First-principles data

barium diselenide (BaSe2) (#15), (010) face, 9.6 Å thin film by r2SCAN meta-GGA → mean distance to the nearest neighbour 2.679 Å, distance between the film's outermost nuclei 8.281 Å, shortest distance between two atoms 2.384 Å
scheelite-type CaZnF4, (001) face, 5.6 Å thin film by DFT (PBE) → mean distance to the nearest neighbour 1.998 Å, distance between the film's outermost nuclei 4.653 Å, shortest distance between two atoms 1.920 Å
pyrite-type NiS2 (Pa-3), (001) surface, 11.0 Å film by DFT (PBEsol) → mean distance to the nearest neighbour 2.154 Å, distance between the film's outermost nuclei 9.626 Å, shortest distance between two atoms 2.081 Å
Ga2AlPAs2 (P3m1), (11-20) surface, 8.0 Å film by DFT (PBE) → mean distance to the nearest neighbour 2.410 Å, distance between the film's outermost nuclei 6.623 Å, shortest distance between two atoms 2.340 Å
Cd3Hg2S4Se (R3m), (11-20) surface, 4.2 Å film by DFT (PBE) → mean distance to the nearest neighbour 2.496 Å, distance between the film's outermost nuclei 2.794 Å, shortest distance between two atoms 2.478 Å
lanthanum copper oxysulfide (LaCuOS) (#129), (100) face, 5.9 Å thin film by r2SCAN meta-GGA → mean distance to the nearest neighbour 2.258 Å, distance between the film's outermost nuclei 4.303 Å, shortest distance between two atoms 2.205 Å
WRuO4 (#65), (010) face, 3.4 Å thin film by DFT (PBEsol) → mean distance to the nearest neighbour 1.932 Å, distance between the film's outermost nuclei 2.589 Å, shortest distance between two atoms 1.897 Å
VCoSi (Pnma), (010) surface, 7.1 Å film by DFT (PBE) → mean distance to the nearest neighbour 2.302 Å, distance between the film's outermost nuclei 5.772 Å, shortest distance between two atoms 2.218 Å
skippenite (Bi2Se2Te) (#166), isolated sheet, 1-layer slab by r2SCAN+D3(BJ) → mean distance to the nearest neighbour 2.938 Å, height between the outermost atoms 7.275 Å, lattice constant a 4.217 Å
ordered In0.5Ga0.5P (#156), (11-20) face, 6.0 Å thin film by r2SCAN meta-GGA → mean distance to the nearest neighbour 2.382 Å, distance between the film's outermost nuclei 4.539 Å, shortest distance between two atoms 2.299 Å
MgCdSSe (#156), (11-20) face, 8.3 Å thin film by r2SCAN meta-GGA → mean distance to the nearest neighbour 2.469 Å, distance between the film's outermost nuclei 7.020 Å, shortest distance between two atoms 2.372 Å
gallium dichloride (GaCl2) (#52), (001) face, 9.5 Å thin film by DFT (PBEsol) → mean distance to the nearest neighbour 2.302 Å, distance between the film's outermost nuclei 8.404 Å, shortest distance between two atoms 2.181 Å
TaW2Mo (#35), (010) face, 11.3 Å thin film by DFT (PBEsol) → mean distance to the nearest neighbour 2.706 Å, distance between the film's outermost nuclei 9.143 Å, shortest distance between two atoms 2.671 Å
ordered Mg0.5Zn0.5O (#156), (11-20) face, 9.8 Å thin film by DFT (PBEsol) → mean distance to the nearest neighbour 1.929 Å, distance between the film's outermost nuclei 8.236 Å, shortest distance between two atoms 1.869 Å
C54 TiSi2 (Fddd), (100) surface, 6.0 Å film by DFT (PBEsol) → mean distance to the nearest neighbour 2.469 Å, distance between the film's outermost nuclei 4.678 Å, shortest distance between two atoms 2.433 Å
zinc-blende InSb (F-43m), (110) surface, 6.9 Å film by DFT (PBEsol) → mean distance to the nearest neighbour 2.821 Å, distance between the film's outermost nuclei 5.161 Å, shortest distance between two atoms 2.810 Å